Computed values

Calculations on In2Se5 in C2/c with HSE yield a calculated E_g of 1.9 eV. With r²SCANh, we obtain for Zn₃Be₉PoSe₁₁ in P3m1 a calculated E_g of 3.1 eV. With r²SCAN+rVV10, we obtain for KNb13Bi2 in P4/nmm a calculated E_g of 0.0 eV. With HSE, we obtain for ordered Cs₀.₅Li₀.₅Al₂SbTe₂ in C2 a calculated E_g of 1.9 eV. With HSE, we obtain for SrLaZnTaO₆ in P2₁ a calculated E_g of 5.7 eV. With r²SCANh, we obtain for Ca4HfN4 in I-42m a calculated E_g of 1.7 eV. With r²SCAN, we obtain for MgTiTeO6 in P42nm a calculated E_g of 2.3 eV. Calculations on Y₆Ge₂SiS₁₄ in P3 with r²SCAN yield a calculated E_g of 1.5 eV. Calculations on ordered Zr₁.₅Ti₀.₅In₂Si₃Te in Amm2 with r²SCAN+rVV10 yield a calculated E_g of 0.0 eV. With r²SCANh, we obtain for Ba6SrCuSn8O24 in Amm2 a calculated E_g of 2.3 eV. Calculations on BaNbF7 in Pa-3 with HSE yield a calculated E_g of 7.1 eV. With r²SCAN, we obtain for RbMo26Bi4 in P4/mmm a calculated E_g of 0.0 eV.